Calculated properties

low-density a-InGaZnO4 model with ρ = 5.53 g·cm⁻³, O atom (bonded to 4 In; 2.54 Å from the defect) at interstitial H (charge -1; as a hydroxyl; nearest metals In at 2.5 Å, Ga at 2.6 Å, In at 2.8 Å, In at 2.8 Å and Zn at 2.9 Å)
functional: LAK on r2SCAN geometries
remark: such values missed their lab check; a learned potential made the glass; it may ionize in a larger cell; metals trap two of the electrons, and in HSE06 such forms are almost never as stable as charge +1
C_Q (e²qQ/h) of ¹⁷O: -1.47 MHz